compound; symmetry; system; experiment; theory; remark; theoretical band gap [eV]
Hf2TiSnS8; C2/m; sheet, 1 layer; -; HSE06+D3(BJ); -; 1.5
triiron aluminide; P6_3/mmc, #194; (10-10) face, 8.8 Å thick film; bulk Fe3Al (Fm-3m): band gap = 0 eV (metallic, no gap); BLYP; -; 0.0
Hf3TiS8; R-3m; -; -; HSEsol+SOC; -; 1.2
Ag2TlAsS4; I222; (001) surface, 12.1 Å film; -; HSE06; -; 2.3
Hf3Zr5C4S2O2; Pm, #6; -; -; vdW-DF2; -; 0.0
Ta2Nb2C3; R-3m, #166; -; -; r²SCAN; -; 0.0
V5GaGe2; I4/mcm; -; -; HSE06; -; 0.0
Nb4C2SiGe; P-6m2; -; -; HSE06; -; 0.0
VCo4Ga3; -; (100) thin film, ~8 Å slab cut parallel to the {110} planes of the cubic parent structure; -; MVS; doubtful; 0.0
cesium tetrafluoroantimonate(III); C2, #5; (1 0 0) face, 15.1 Å thick film; -; HSE06; -; 5.7
Ba2LaRuS5O; I4mm, #107; -; -; HISS; "not the ground state; doubtful"; 0.7
YInSe2; R3m, #160; -; -; HISS; -; 1.4
Cs3RbSc4S8; R3m, #160; -; -; HSE06; -; 2.8
Sc3SiSe; -; (100) film, about 15 Å thick (on the ordered crystal's own axes), with Ga for the outermost Sc; -; HISS; -; 0.0
MgZnO2; Pmma, #51; (1 0 0) face, 14.8 Å thick film; Mg0.5Zn0.5O (alloy): band gap = 4.5 eV (film, metastable solid solution); r²SCAN+D4; -; 3.0
KBiTe2; R-3m; (10-10) surface, 7.8 Å film; -; r²SCAN; -; 0.0
BaSr2Ca4; P3m1, #156; (11-20) face, 8.0 Å thick film; -; HSE06; -; 0.0
Pt2NiAg; R-3m, #166; (11-20) face, 4.1 Å thick film; -; HSE06; -; 0.0
Mg6Pd5Sn; Immm, #71; (0 0 1) face, 13.3 Å thick film; -; HISS; -; 0.0
V4Ni2P3; Amm2, #38; (0 1 0) face, 10.5 Å thick film; -; HISS; -; 0.0
MnRhAs; P6_3mc, #186; (11-20) face, 8.1 Å thick film; -; HSE06; -; 0.0
Zn5S2Te3; I-4m2, #119; (1 0 0) face, 8.2 Å thick film; -; r²SCAN; -; 1.9
Al11InSb12; Cm; -; -; HSE06; -; 0.0
LaAuAs; P6_3/mmc, #194; (11-20) face, 4.4 Å thick film; -; PBEsol; -; 0.0